Calculated properties

gas-phase reaction MoF6 + cyclo[NHSiH2NHSiH2] → Mo(NHSiH2NHSiH2F)F5, second reactant: a molecular model of a silazane ring of two Si; surface modeled: silicon nitride
functional: PW6B95-D3(BJ)//ωB97X-D3(BJ)
remark: not checked against measurements; a structure keeps a stray imaginary mode
enthalpy change from reactants to products at 298 K: -159.6 kJ mol⁻¹